Simulation summary

When a Li-for-Cd substitution in CdSe [Fm-3m] (1 out of 16) is calculated with r²SCAN, the length of lattice vector a is 5.682 Å, the average of the 6 shortest interatomic distances from the doping site is 2.873 Å and the relative change in volume per atom is -0.732 %.